With rVV10, we obtain for SiBiS3 (space group P-31m, #162) a c13 of 10.92 GPa, a c33 of 32.71 GPa, a c44 of 5.93 GPa and a polycrystalline Poisson's ratio ν (Hill average) of 0.316.
Calculations on CsKSe (space group P4/nmm, #129) with PBEsol yield a c13 of 12.85 GPa, a c33 of 28.13 GPa, a c44 of 5.97 GPa, a polycrystalline Poisson's ratio ν (Hill average) of 0.308, a vL (polycrystal) of 2.642 km/s and a transverse acoustic velocity vT in polycrystalline form of 1.390 km/s.